DFT results

r²SCAN predicts that N_O near the Al₂O₃/GaN(0001) interface (0.8 Å into the amorphous Al2O3 from interface 1, the Ga face, (0001), of GaN against Al2O3, at a site bonded to 2 Al + 1 Ga) (remark: one site in one model; shallow levels aren't counted) has a stable charge with the Fermi level at the VBM of GaN of 1 e and a stable charge with the Fermi level at the CBM of GaN of -1 e.
HSE predicts that an N DB with three Ga back bonds near the Si₃N₄/(11̄00) GaN interface (0.8 Å into the GaN from interface 1) (remark: one site in one model; shallow levels aren't counted; the carrier is trapped on other atoms nearby) has a stable charge with the Fermi level at the VBM of GaN of 1 e and a stable charge with the Fermi level at the CBM of GaN of -1 e.
TASK predicts that nitrogen on the oxygen site near the interface of SiO₂ on polar-face GaN (1.3 Å into the amorphous SiO2 from interface 1, the Ga face, (0001), of GaN against SiO2, at a site bonded to 1 Ga + 1 Si) (remark: one site in one model; shallow levels aren't counted; includes a wider rearrangement of the stack) has a stable charge with the Fermi level at the VBM of GaN of 3 e and a stable charge with the Fermi level at the CBM of GaN of -1 e.